1. bilayer of ZrSSe (Se-Zr-S from the bottom) on ZrSSe (S-Zr-Se from the bottom) in AbC AcB stacking, stacking listed bottom to top, anions in uppercase: optB86b-vdW (remark: not checked against measurements) electrostatic potential offset between vacuum plateaus (top minus bottom) 92.8 mV, rigid-layer shear mode frequency 15.8 cm-1, rigid-layer breathing mode frequency 35.2 cm-1, average electrostatic potential at the top-layer atoms relative to the bottom-layer atoms 78.9 mV
2. bilayer of GaSe-type GaInS2 (S-Ga-In-S from the bottom) on SnSe2 midway between AbC AbbA and AbC BccB stacking, stacking order: bottom → top, anions: uppercase, in-plane lattices: strained to match: optB86b-vdW (remark: not checked against measurements) electrostatic potential offset between vacuum plateaus (top minus bottom) -253.3 mV
3. bilayer of boron phosphide on WSSe (Se-W-S from the bottom) in AbA Bc stacking, stacking order: bottom → top, anions: uppercase, in-plane lattices: strained to match: rev-vdW-DF2 (remark: not checked against measurements) electrostatic potential offset between vacuum plateaus (top minus bottom) -545.1 mV, rigid-layer shear mode frequency 28.6 cm-1, rigid-layer breathing mode frequency 57.2 cm-1
4. a bilayer of GaSe-type Ga2SSe (S-Ga-Ga-Se from the bottom) on HfS2 in AbC BccB stacking, sites lettered from the bottom, anions in capitals, strained to a common lattice: optB86b-vdW (remark: not checked against measurements) electrostatic potential offset between vacuum plateaus (top minus bottom) 255.2 mV, rigid-layer shear mode frequency 12.1 cm-1, rigid-layer breathing mode frequency 29.1 cm-1
5. a bilayer of GaSe-type GaInSe2 (Se-In-Ga-Se from the bottom) on SnSe2 in AbC AccA stacking, sites lettered from the bottom, anions in capitals, strained to a common lattice: optB86b-vdW (remark: not checked against measurements) electrostatic potential offset between vacuum plateaus (top minus bottom) 325.8 mV, rigid-layer shear mode frequency 14.5 cm-1, rigid-layer breathing mode frequency 25.8 cm-1
6. a bilayer of MoSiGeN4 (N-Ge-N-Mo-N-Si-N from the bottom) on WSi2N4 in AbBcBbA AbBcBbA stacking, sites lettered from the bottom, anions in capitals, strained to a common lattice: HSE06-D3(BJ) on r²SCAN+rVV10 geometries (remark: not checked against measurements) electrostatic potential offset between vacuum plateaus (top minus bottom) 579.9 mV
7. a bilayer of ZrSSe (Se-Zr-S from the bottom) on GaSe in AbbA BaC stacking, sites lettered from the bottom, anions in capitals, strained to a common lattice: HSE06-D3(BJ) on r²SCAN+rVV10 geometries (remark: not checked against measurements) electrostatic potential offset between vacuum plateaus (top minus bottom) 56.0 mV
8. parallel bilayer of CdI2-type ZnBr2 on ZrS2 in AbC CaB stacking, stacking order: bottom → top, anions: uppercase, in-plane lattices: strained to match: rev-vdW-DF2 (remark: not checked against measurements) electrostatic potential offset between vacuum plateaus (top minus bottom) 133.4 mV